With r2SCAN+rVV10//rev-vdW-DF2, we obtain for Al(N(CH<sub>3</sub>)<sub>2</sub>)3* + CuCl* → Al(N(CH<sub>3</sub>)<sub>2</sub>)3Cl* + Cu* over the η2-CuAl(001) surface terminated by Al and Cu (cell axes b < c < a) (remark: the same calculation in rev-vdW-DF2 missed its lab check) an E<sub>a</sub> relative to separately adsorbed reactants of 1.22 eV.
Calculations on the reaction MoH2Cp2* + H* → MoH2(Cp)* + CpH* on Mo(111) with r2SCAN+rVV10//rev-vdW-DF2 (remark: the same calculation in rev-vdW-DF2 missed its lab check; an adsorbate's ring lies on the surface, and has nearly left its metal; the saddle is only one stage's, and another may be higher; the barrier may be far too high, as the path may not begin at the reactant's lowest pose; DFT didn't follow the whole path) yield an E<sub>a</sub> relative to separately adsorbed reactants of 1.98 eV.
Calculations on the reaction Rh(MeCp)(chd)* + O* → Rh(chd)* + cyclo[C(CH3)(O)CHCHCHCH]* on Rh(211) precovered with 7.9 O per nm² (1.78 nm² cell, chd: 1,3-cyclohexadiene) with r2SCAN+rVV10//rev-vdW-DF2 (remark: the same calculation in rev-vdW-DF2 missed its lab check on clean surfaces' barriers; the layer rearranges into a higher form than its reference, and a lower one may exist; an adsorbate's ring lies on the surface, and has nearly left its metal; the barrier may be too high, as the path starts above the reactants' lowest state; the barrier may be too low, as DFT didn't follow the whole path; DFT didn't follow the whole path; the slab's lower magnetic state isn't used) yield an E<sub>a</sub> relative to separately adsorbed reactants of 2.06 eV.
Calculations on the reaction ScCp2Cl* + SiCl3* → ScCp2* + SiCl4* on Sc/Si-terminated ScSi(010) (axes c < a < b) with rev-vdW-DF2 (remark: this method missed its lab check; the path's real top is probably higher; only an estimate, as no saddle converged; a reactant or product has no intact minimum) yield an E<sub>a</sub> relative to separately adsorbed reactants of 1.65 eV.